DFT results

HSE03 run on Ru₂PtNi intermetallic [No. 65], ε_biax = +1.6% in the (100) plane finished: N(E) within ~0.2 eV of EF = 1.032 states/eV per atom, mean Fermi velocity ⟨vF⟩ = 4.828 10⁵ m/s, ΔE vs. the undeformed cell = 10.02 meV/atom, average of the two in-plane principal stresses (tension taken as positive) = 6.937 GPa
Tersoff (force field) run on wurtzite GaAs [P63mc], +1.5% biaxial strain in the (11-20) plane finished: lowest q = 0 optical phonon frequency ν_opt (minus sign if imaginary) = 92.74 cm-1
LAK run on Rh₂PtAl₃ intermetallic [No. 123] finished: average volume per atom = 13.9 Å³/atom
DFT-HSE06 run on indium gallium aluminum phosphide InGa₂AlP₄ [No. 12], keeping the InGa₂AlAs₄ lattice finished: N(E) within ~0.2 eV of EF = 0.242 states/eV per atom